{"compound": "trigonal Zr2TiSe3Te3", "space_group": "No. 156", "method": "HSE06", "remark": "doubtful: it includes the strain energy of another functional's geometry", "formation energy [eV per atom]": -1.2}
{"compound": "A15 Nb3Ga", "method": "rSCAN", "formation energy [eV per atom]": -0.2}
{"compound": "monoclinic Ca4TeSI2", "space_group": "No. 10", "method": "r2SCAN-L", "remark": "doubtful: it includes the strain energy of another functional's geometry", "formation energy [eV per atom]": -1.6}
{"compound": "hexagonal SnCdSeTe", "space_group": "No. 186", "method": "LDA", "formation energy [eV per atom]": -0.2}
{"compound": "tetragonal ZrAuGa2", "space_group": "No. 123", "method": "LAK", "formation energy [eV per atom]": -0.5}
{"compound": "tetragonal Y4PdZn", "space_group": "No. 123", "method": "HSE06", "formation energy [eV per atom]": -0.5}
{"compound": "Ti3Mg5", "space_group": "Pmmm", "method": "PBEsol", "formation energy [eV per atom]": 0.2}
{"compound": "cubic PdCuGa2", "space_group": "No. 225", "method": "rSCAN", "formation energy [eV per atom]": -0.3}
{"compound": "AsSCl", "space_group": "P63mc", "method": "r2SCAN+D3(BJ)", "formation energy [eV per atom]": -0.4}
{"compound": "La2SH4", "space_group": "R-3m", "method": "HSE06", "remark": "doubtful: it includes the strain energy of another functional's geometry", "formation energy [eV per atom]": -1.2}
{"compound": "monoclinic ordered Y2P0.5As0.5Bi", "space_group": "No. 10", "method": "BEEF-vdW", "formation energy [eV per atom]": -1.2}
{"compound": "tetragonal Ba4Ga4Al3Si", "space_group": "No. 121", "method": "vdW-DF2", "remark": "doubtful: it includes the strain energy of another functional's geometry", "formation energy [eV per atom]": -0.4}
{"compound": "tetragonal FeMn4Ge3", "space_group": "No. 123", "method": "r²SCAN", "remark": "doubtful", "formation energy [eV per atom]": 0.0}
{"compound": "Ti3NbSi2", "space_group": "Cmmm", "method": "HSE06", "remark": "doubtful: it includes the strain energy of another functional's geometry", "formation energy [eV per atom]": -0.6}
{"compound": "Ag2GaBO4", "space_group": "I-4", "method": "PBEsol+D3(BJ)", "remark": "doubtful: it includes the strain energy of another functional's geometry", "formation energy [eV per atom]": -1.3}
{"compound": "tetragonal AgBSnO4", "space_group": "No. 82", "method": "r²SCAN", "formation energy [eV per atom]": -1.6}
{"compound": "rhombohedral ErZnAsO", "space_group": "No. 166", "method": "SevenNet-0 (machine-learned potential)", "formation energy [eV per atom]": -1.8}
{"compound": "Sn2F3Br", "space_group": "Cmcm", "method": "PBEsol+D3", "remark": "doubtful: it includes the strain energy of another functional's geometry", "formation energy [eV per atom]": -2.0}
{"compound": "tetragonal KAuC2", "space_group": "No. 131", "method": "TPSS", "formation energy [eV per atom]": 0.1}
{"compound": "rhombohedral ordered Mg0.2Cd0.8S0.6Te0.4", "space_group": "No. 160", "method": "HSE06", "formation energy [eV per atom]": -0.8}
{"compound": "Hf2NbTiN2", "space_group": "Amm2", "method": "OFR2", "formation energy [eV per atom]": -1.3}
{"compound": "triclinic ordered Co2AsPSe0.5S1.5", "space_group": "No. 1", "method": "r²SCAN", "formation energy [eV per atom]": -0.5}
{"compound": "tetragonal Hf4PdHg", "space_group": "No. 123", "method": "r²SCAN", "formation energy [eV per atom]": -0.4}
{"compound": "orthorhombic HfTaTi2N4", "space_group": "No. 47", "method": "r2SCAN+D3(BJ)-ATM", "remark": "doubtful: it includes the strain energy of another functional's geometry", "formation energy [eV per atom]": -1.8}
{"compound": "hexagonal zirconium nitride", "space_group": "No. 189", "method": "r²SCAN", "formation energy [eV per atom]": -1.6, "observed": "ZrN (Fm-3m): formation enthalpy -87 kcal/mol (298 K)"}
{"compound": "tetragonal LaCuAl5", "space_group": "No. 123", "method": "LDA", "formation energy [eV per atom]": -0.2}
{"compound": "tetragonal TbFe2B2", "space_group": "No. 139", "method": "PBEsol", "formation energy [eV per atom]": -0.5}
{"compound": "rhombohedral ordered NaSn0.5Ge0.5Cl3", "space_group": "No. 146", "method": "rSCAN", "formation energy [eV per atom]": -1.4}
{"compound": "EuZn2GaSi", "space_group": "I4mm", "method": "PBEsol", "formation energy [eV per atom]": -0.5}
{"compound": "cubic Ca6HfSe8", "space_group": "No. 225", "method": "optB88-vdW", "formation energy [eV per atom]": -2.0}
{"compound": "TaPdGe", "space_group": "P63mc", "method": "r²SCAN", "formation energy [eV per atom]": -0.3}
{"compound": "hexagonal RbKNaAs", "space_group": "No. 186", "method": "HSE06", "formation energy [eV per atom]": -0.4}